Crystal, System, Method, Remark, Mean bond length of Ce [Å], Shortest bond of Ce [Å], Effective coordination number of Ce, Largest displacement of Ce from its ideal site [Å], Mean bond length of Ti [Å], Shortest bond of Ti [Å]
anatase TiO2:Ce (4 Ce_Ti per 8 f.u.), "space group P21, single quasi-random configuration, relaxed stress-free cell", r²SCAN+rVV10, not checked against measurements; the anatase cell is probably only metastable; the anatase cell is partly reconstructed, 2.251, 2.140, 5.9, 0.69, 1.912, 1.791